First-principles data

Q: What does HSE12 give for the (10-10) surface of MnCu4In (P63mc) (8.4 Å film)?
A: The calculated electronic band gap is 0.00 eV.

Task: estimate the HSE06 result for a hexagonal GaAg3Au3(0001) slab (P63/m) (11.8 Å film).
Answer: calculated electronic band gap 0.00 eV

Task: estimate the HISS result for orthorhombic CdSiN2 (Pna21).
Answer: calculated electronic band gap 3.60 eV

Task: estimate the HSE06 result for a film with its surfaces parallel to the (0001) planes of Co9WTa2 (about 12 Å thick ({111} on the underlying cubic axes)).
Answer: calculated electronic band gap 0.00 eV

Task: estimate the r2SCAN result for triclinic Ti4CN2 (P1).
Answer: calculated electronic band gap 0.00 eV

Task: estimate the HSE06 result for the (0001) surface of MgGa2 (P63/mmc) (6.8 Å film).
Answer: calculated electronic band gap 0.00 eV

Task: estimate the PBEsol result for a tetragonal Ag4YLa5(101) slab (P4/mmm) (11.0 Å film).
Answer: calculated electronic band gap 0.00 eV

Q: What does SCAN+rVV10 give for trigonal Ni2YMgSi2 (P-3m1)?
A: The calculated electronic band gap is 0.00 eV.

Q: What does HSE12s give for a tetragonal NbTi4Ge3(101) slab (I4/mcm) (11.3 Å film)?
A: The calculated electronic band gap is 0.00 eV.

Q: What does SOGGA give for a tetragonal MoTi2Ge2(101) slab (P4/mbm) (12.3 Å film)?
A: The calculated electronic band gap is 0.00 eV.

Task: estimate the HSE06 result for the (110) surface of TiRu5Si4 (P4/mmm) (4.2 Å film).
Answer: calculated electronic band gap 0.00 eV

Q: What does HSE12 give for SrAl2S4 (I422)?
A: The calculated electronic band gap is 5.29 eV.

Task: estimate the HISS result for an orthorhombic ZrZn2Ge2(001) slab (Cmcm) (5.7 Å film).
Answer: calculated electronic band gap 0.00 eV

Q: What does HSE06 give for the (11-20) surface of NiCuAl3 (R3m) (5.5 Å film)?
A: The calculated electronic band gap is 0.00 eV.

Q: What does HSE06 give for tetragonal Ti2Ba3O6 (I4/mmm)?
A: The calculated electronic band gap is 0.00 eV.

Q: What does HSE06 give for monoclinic HgZn2MgSeTe3 (Pm)?
A: The calculated electronic band gap is 1.56 eV.